formula & space group & case & theory & remark & initial-state Al 2p BE shift vs. pristine bulk (one atom, 4.5 Å from defect center) [eV] & initial-state Al 2p BE shift vs. pristine bulk (one atom, 5.0 Å from defect center) [eV] \\
\hline
wurtzite AlN & P63mc & B on Al's site next to Hf on Al's site, charge -1 & DFT-r2SCAN & such values missed their lab check, which had only other elements; the ground state's spin is unsure & -1.04 & -1.06 \\